Simulation summary

crystal, system, method, result
aqueous species Au(C2O4)(H2O)2⁺, "square planar, singlet, ligand bound by 2 carboxyl O; ligand, in any protonation state: oxalate", ωB97M-V/SMD//B3LYP-D4 with no outer waters, Au charge in Knizia's intrinsic atomic orbital scheme 1.54 e; intrinsic atomic orbital charge on the oxalate ligand -1.07 e; average H2O ligand charge (IAO) 0.26 e; max q_IAO(H) 0.471 e
aqueous [Au(C2H4O2)(OH)(H2O)2]²⁺, "square planar, singlet, ligand bound by 1 carboxyl O, protonated at carboxyl O; ligand, in any protonation state: acetate", ωB97M-V/SMD//B3LYP-D4 with no outer waters, Au charge in Knizia's intrinsic atomic orbital scheme 1.55 e; intrinsic atomic orbital charge on the acetate ligand 0.25 e; average H2O ligand charge (IAO) 0.27 e; q_IAO(OH ligand) -0.34 e; max q_IAO(H) 0.475 e
aqueous [Au(CH2N5)(H2O)], "linear, singlet, ligand bound by 1 ring N; ligand, in any protonation state: 5-aminotetrazolate", ωB97M-V/SMD//B3LYP-D4 with no outer waters, Au charge in Knizia's intrinsic atomic orbital scheme 0.52 e; intrinsic atomic orbital charge on the 5-aminotetrazolate ligand -0.70 e; q_IAO(H2O ligand) 0.18 e; max q_IAO(H) 0.453 e
[Au(NH3)3(H2O)]3+ cation in aqueous media, "SP-4 geometry, singlet spin state", ωB97M-V/SMD//B3LYP-D4 with no outer waters, Au charge in Knizia's intrinsic atomic orbital scheme 1.45 e; mean IAO partial charge per coordinated ammonia molecule 0.43 e; q_IAO(H2O ligand) 0.27 e; max q_IAO(H) 0.473 e
aqueous-phase [Au(C2H3N3)(OH)(H2O)2]2+, "square planar, singlet, ligand bound by 1 ring N, protonated at ring N; ligand, in any protonation state: 1,2,4-triazole", ωB97M-V/SMD//B3LYP-D4 with no outer waters, "Au charge in Knizia's intrinsic atomic orbital scheme 1.50 e; intrinsic atomic orbital charge on the 1,2,4-triazole ligand 0.46 e; q_IAO(OH ligand) -0.41 e; average H2O ligand charge (IAO) 0.23 e; max q_IAO(H) 0.470 e"
aqueous [AuCl2]⁻, "linear, singlet", ωB97M-V/SMD//B3LYP-D4 with no outer waters, Au charge in Knizia's intrinsic atomic orbital scheme 0.37 e; mean partial charge per chlorine ligand in the intrinsic atomic orbital basis -0.69 e